DFT results

Task: estimate the r2SCAN+rVV10 result for the (100) surface of CsNO3 in Pmmn.
Answer: ionization potential (IP) 5.55 eV

Experiment gives S1 Sn1 (Pnma) a band gap of 1.08 eV (300 K, optical absorption).
Q: What does r2SCAN+rVV10 give for S1 Sn1 in R3m?
A: The calculated E_g is 0.23 eV.

Task: estimate the HSE06 result for KLa2AsSe2 in P-3m1.
Answer: calculated E_g 1.53 eV

Task: estimate the r2SCAN+rVV10 result for the Fe1 Ge1 Ir1 Sb1 Ta2 (010) surface in Pmn2₁ (NM calculation).
Answer: surface formation energy 2.47 J/m²

Task: estimate the r2SCAN result for F1 La1 O3 Si1 in P6̄2c.
Answer: ρ_calc 4.93 g cm⁻³, energy relative to competing phases -5 meV/atom and cohesive energy per atom 6.64 eV atom⁻¹

Q: What does r2SCAN give for Ge3 Lu1 Sc2 in Cmcm?
A: The cell volume per atom is 19.7 A^3/atom.

Task: estimate the an optimally tuned hybrid (PBE-based, with a spin-orbit correction) result for Ir8 Li3 Si8 Ta5 Ti3 in Pmm2.
Answer: calculated band gap indirectness (E_dir − E_g) from the optimally tuned hybrid 0.25 eV

Task: estimate the DD-RSH-CAM with spin-orbit coupling result for Be1 Cd4 Te5 in I4̄.
Answer: calculated DD-RSH-CAM direct–fundamental gap difference E_g,dir − E_g 0.00 eV